In the lab, undoped LaTa3O9 (perovskite) shows a band gap of 3.87 eV. With DFT (PBEsol), we obtain for Cl substituting for O (site 2 of 7) in LaTa3O9 (C2/m) (1 in 18) a theoretical maximum gap around the Fermi energy of 2.535 eV and a theoretical highest occupied to lowest unoccupied eigenvalue gap of 0.000 eV.
With DFT (PBEsol), we obtain for Ru (Fm-3m) a DOS within ~0.2 eV of E_F of 1.052 states/eV per atom and a mean magnitude of the group velocity on the Fermi surface of 6.968 10⁵ m/s.
Calculations on the (11-20) surface plane of Al2AsSb (P3m1, trigonal) (10.4 Å film) with PBE+D2 yield an ionization potential of 5.00 eV.
With r2SCAN+D3(BJ), we obtain for Pt6Se5STe6 (P31m, trigonal) a V/N of 22.2 Å^3/atom.
With DFT (PBEsol), we obtain for Al4Hf2C5 (C2/m) a DOS within ~0.4 eV of E_F of 0.150 states/eV per atom.
Calculations on InGaSe2 (R3m, rhombohedral) with PBE+D3(BJ) yield a theoretical E_g (direct) of 0.288 eV.
Calculations on the (11-20) surface plane of Ni2SSe (P-6m2, hexagonal) (3.5 Å film) with PET-OMat-S (machine-learned potential) yield a surface energy σ of 0.14 J m-2.
With PBE+D3, we obtain for In3GaP4 (Cm) (remark: doubtful: it includes the strain energy of another functional's geometry) a heat of formation of -0.31 eV per atom.
With HSE03, we obtain for In2Ga2SbAs3 (R3m, rhombohedral) a theoretical highest occupied to lowest unoccupied eigenvalue gap of 0.000 eV.
With DFT (PBEsol), we obtain for the (100) surface of Cd2ZnS2Se (I-4m2) (4.1 Å film) a surface energy σ of 0.34 J m-2.
Calculations on a sheet of GaTe with PBE+D3(BJ) yield an ionization potential of 5.31 eV.
With optB88-vdW, we obtain for the (10-10) surface plane of LiSbTe2 (P-3m1, trigonal) (11.1 Å film) a surface energy σ of 0.44 J m-2.
With PBE+D3, we obtain for MgPb3I8 (P2/m) a theoretical maximum gap around the Fermi energy of 2.488 eV and a theoretical highest occupied to lowest unoccupied eigenvalue gap of 2.488 eV.
With WC, we obtain for the (10-10) surface plane of Ba2TiNbS6 (P-3m1, trigonal) (11.7 Å film) (remark: doubtful: it includes the strain energy of another functional's geometry) a surface energy σ of 0.34 J m-2.
With RPBE, we obtain for Li2TaNbO6 (R3, rhombohedral) (remark: doubtful: it includes the strain energy of another functional's geometry) a heat of formation of -2.50 eV per atom.
With DFT (PBEsol), we obtain for the (11-20) surface plane of In3Al2P2As3 (R3m, rhombohedral) (4.1 Å film) a theoretical E_gap of 1.74 eV.
Calculations on a sheet of MoW3S8 (R3m, rhombohedral) (1 layer) with PBE0@PBE yield an ionization potential of 6.39 eV.
With DFT (r2SCAN), we obtain for the (11-20) surface plane of Rb2PdC2 (P-3m1, trigonal) (10.9 Å film) (remark: doubtful: it includes the strain energy of another functional's geometry) a surface energy σ of 0.33 J m-2.
With DFT (PBE), we obtain for a neutral P vacancy in AlP (Imm2) (under -1% of biaxial strain in the (110) plane, 32-atom cell, Al-rich) (remark: doubtful: it includes the strain energy of another functional's geometry) a formation energy of 2.83 eV.
Calculations on a sheet of 3R-MoSe2 (1 layer) with PET-MAD-S 1.6 (machine-learned potential) (remark: doubtful: it includes the strain energy of another functional's geometry) yield a heat of formation of -0.73 eV per atom.
With r2SCAN+rVV10, we obtain for ZrBr3 (P63/mcm, hexagonal) (remark: doubtful) a DOS within ~0.4 eV of E_F of 0.273 states/eV per atom.
With r2SCAN+D4, we obtain for a sheet of InSe (R3m, rhombohedral) (2 layers) an ionization potential of 5.91 eV.
With DFT (PBE), we obtain for PtNiSi2 (Pmc21, orthorhombic) a unit-cell parameter a of 3.475 angstrom, a b-axis lattice constant of 5.861 angstrom, a c-axis length of 5.408 angstrom, a theoretical density of 9.344 g/cm3, an average nearest-neighbour interatomic distance of 2.338 angstrom and a shortest interatomic distance of 2.317 angstrom.
With DFT (PBE), we obtain for the (100) surface plane of Ti2PtPdSi2 (Pmn21, orthorhombic) (3.8 Å film) a surface energy σ of 1.99 J m-2.
With DFT-LDA, we obtain for SiGe (Pmm2, orthorhombic) a unit-cell parameter a of 3.907 angstrom, a b-axis lattice constant of 11.71 angstrom and a c-axis length of 5.495 angstrom.
Calculations on the (11-20) surface plane of In5P3Sb2 (R3m, rhombohedral) (6.5 Å film) with PBE+D3(BJ) yield an electron affinity χ of 4.41 eV.
Calculations on P substituting for Se in a sheet of WSe2 (1 in 24) with DFT (PBE) yield a theoretical maximum gap around the Fermi energy of 1.624 eV and a theoretical highest occupied to lowest unoccupied eigenvalue gap of 0.000 eV.
Calculations on a sheet of HfSn3S8 (P-3m1, trigonal) (1 layer) with DFT-LDA yield an ionization potential of 6.96 eV.
Calculations on the (100) surface plane of ZrTiSi2 (Pmn21, orthorhombic) (5.6 Å film) with MACE-MPA-0 (machine-learned potential) yield a surface energy σ of 1.88 J m-2.
With DFT (PBE), we obtain for the (0001) surface of MgCuO3 (R-3) (4.6 Å film) a magnetic moment of 0.20 μB per atom.
Calculations on As substituting for Te in Pb2STe (R-3m, rhombohedral) (14.3% As) with hybrid DFT (HSE06) (remark: doubtful) yield a total spin moment per cell of 1 μ_B.
Calculations on MgCd3SSe3 (R3m, rhombohedral) with DFT (PBEsol) yield a unit-cell parameter a of 4.235 angstrom, a c-axis length of 41.45 angstrom, a theoretical density of 4.879 g/cm3, an average nearest-neighbour interatomic distance of 2.571 angstrom and a shortest interatomic distance of 2.527 angstrom.